DFT-PBEsol gives Sn substituting for Al in AlB2P2As in Imm2 (1 in 5) a lattice parameter along the a axis of 3.425 Å, a b-axis length of 3.453 Å, a lattice constant c of 15.32 Å, a doped-site bond distance d<sub>avg</sub>, averaged over the 4 nearest neighbours of 2.485 Å and a relative variation of the volume per atom of 1.286 %. DFT (r2SCAN) predicts that Ti3Mo3C2N4 in P3m1 has a lattice parameter along the a axis of 2.928 Å and a lattice constant c of 16.33 Å. DFT-PBEsol gives HfO2 in P42/nmc (under -2% of biaxial strain in the (001) plane) a lattice parameter along the a axis of 3.481 Å and a lattice constant c of 5.180 Å. DFT-PBE gives a substitutional Pt impurity at the Ir site (Pt<sub>Ir</sub>) in L12 HfIr<sub>3</sub> (1 in 24) a lattice parameter along the a axis of 3.966 Å, a doped-site bond distance d<sub>avg</sub>, averaged over the 12 nearest neighbours of 2.815 Å and a relative variation of the volume per atom of 0.146 %. DFT-PBE gives As substituting for Si (site 6 of 7) in Ge9Si7 in P3m1 (1 in 21) a lattice parameter along the a axis of 3.981 Å, a lattice constant c of 26.13 Å, a doped-site bond distance d<sub>avg</sub>, averaged over the 4 nearest neighbours of 2.506 Å and a relative variation of the volume per atom of 0.645 %. DFT (r2SCAN) gives a substitutional Si impurity at the P site (Si<sub>P</sub>) in ordered AlP<sub>0.25</sub>As<sub>0.5</sub>Sb<sub>0.25</sub> in No. 111 (1 in 8) a lattice parameter along the a axis of 5.754 Å, a lattice constant c of 5.770 Å, a doped-site bond distance d<sub>avg</sub>, averaged over the 4 nearest neighbours of 2.451 Å and a relative variation of the volume per atom of 0.384 %. DFT (LDA) predicts that CoNiSnSi in No. 99 has a lattice parameter along the a axis of 3.217 Å, a lattice constant c of 5.122 Å, a calculated density of 8.282 g cm⁻³, an average nearest-neighbour interatomic distance of 2.340 Å and a minimum interatomic distance of 2.233 Å. DFT-PBEsol predicts that a substitutional H impurity at the O site (H<sub>O</sub>) (next to 3 In and 1 Zn) in ordered Cd<sub>0.5</sub>Zn<sub>0.5</sub>In<sub>2</sub>O<sub>4</sub> in No. 119 (1 in 16) has a lattice parameter along the a axis of 6.430 Å, a lattice constant c of 9.116 Å, a doped-site bond distance d<sub>avg</sub>, averaged over the 4 nearest neighbours of 2.375 Å and a relative variation of the volume per atom of 1.677 %. DFT-PBE gives a substitutional Sn impurity at the Al site (Sn<sub>Al</sub>) (next to 9 Al and 3 Mo) in NbMoAl<sub>10</sub> in No. 148 (1 in 40) a lattice parameter along the a axis of 5.023 Å, a lattice constant c of 26.53 Å, a doped-site bond distance d<sub>avg</sub>, averaged over the 12 nearest neighbours of 2.905 Å and a relative variation of the volume per atom of 1.083 %. DFT-PBE gives a film, in (100) orientation, of BaAl<sub>4</sub> (about 9 Å thick) a lattice parameter along the a axis of 4.580 Å, a b-axis length of 11.33 Å, an average nearest-neighbour interatomic distance of 2.862 Å and a thickness t measured between outermost atomic centres of 7.107 Å. DFT-PBE gives NiCu<sub>3</sub> in No. 47 a lattice parameter along the a axis of 2.550 Å, a b-axis length of 3.577 Å, a lattice constant c of 5.108 Å, a calculated density of 8.885 g cm⁻³, an average nearest-neighbour interatomic distance of 2.527 Å and a minimum interatomic distance of 2.514 Å. DFT-PBEsol predicts that barium iron niobate in No. 123 (remark: not the ground state) has a lattice parameter along the a axis of 3.985 Å and a lattice constant c of 8.204 Å. DFT-PBEsol predicts that a substitutional Cl impurity at the Se site (Cl<sub>Se</sub>) in ordered Hg<sub>0.5</sub>Zn<sub>0.5</sub>S<sub>0.5</sub>Se<sub>0.5</sub> in No. 25 (1 in 8) has a lattice parameter along the a axis of 3.995 Å, a b-axis length of 4.082 Å, a lattice constant c of 5.884 Å, a doped-site bond distance d<sub>avg</sub>, averaged over the 4 nearest neighbours of 2.750 Å and a relative variation of the volume per atom of 1.327 %. rev-vdW-DF2 gives GeBiSbSe<sub>4</sub> in No. 160 a lattice parameter along the a axis of 4.061 Å and a lattice constant c of 39.18 Å. rev-vdW-DF2 predicts that a substitutional B impurity at the Ge site (B<sub>Ge</sub>) (site 2 of 2) in ScGe<sub>2</sub>SbTe<sub>5</sub> in No. 156 (1 in 8) has a lattice parameter along the a axis of 4.197 Å, a lattice constant c of 17.13 Å, a doped-site bond distance d<sub>avg</sub>, averaged over the 6 nearest neighbours of 2.822 Å and a relative variation of the volume per atom of -0.426 %. DFT-PBEsol predicts that a substitutional Sn impurity at the Bi site (Sn<sub>Bi</sub>) (site 2 of 3) in a sheet of Bi<sub>3</sub>SbS<sub>6</sub> (1 in 6) has a lattice parameter along the a axis of 3.947 Å, a b-axis length of 6.833 Å, a thickness t measured between outermost atomic centres of 6.595 Å, a doped-site bond distance d<sub>avg</sub>, averaged over the 6 nearest neighbours of 2.746 Å and a per-atom area change ΔA/A<sub>0</sub> of -0.637 %.